cesium silver oxide Cs3AgO in P63/mmc
functional: DFT (PBEsol)
wavenumber of the lowest-lying optical phonon at the Brillouin zone centre (negative if imaginary): 21.80 1/cm
average electronic part of the relative permittivity: 5.446
directionally averaged long-wavelength refractive index: 2.334